Calculated properties

| formula | space group | functional | density [g/cm³] | formation energy with respect to competing phases [meV atom⁻¹] | energy of cohesion [eV/atom] | density of states at the Fermi energy [per eV per atom] | experiment |
|---|---|---|---|---|---|---|---|
| Sc3In | Pm-3m | DFT (PBE) | 4.45 | 10 | 3.96 | 1.17 | Sc3In (hexagonal, P63/mmc): density = 4.38 g/cm³ |